Computed values

Q: What does HSE06 give for YMnAlO$_{5}$ (Pbam)?
A: The optical dielectric constant is 4.44, the real part of the refractive index is 2.11, the n$_{max}$ − n$_{min}$ is 0.212, the sub-bandgap reflectance is 0.127 and the electronic polarizability is 10.7 Å³ per formula unit.

Task: estimate the r2SCAN result for Y4C3 (I-43d) (at 300 K).
Answer: lattice thermal conductivity 3.9 W m-1 K-1, κ$_{L}$ (isotopically pure) 3.9 W m-1 K-1, lattice thermal conductivity κ$_{L}$ for 100 nm grains 3.4 W m-1 K-1, lattice thermal diffusivity (D$_{lat}$) 1.9 mm²/s, heat capacity at constant volume (C$_{v}$) 2.03 MJ/(m³ K) and C$_{v}$-weighted anharmonic phonon linewidth as % of frequency 2.2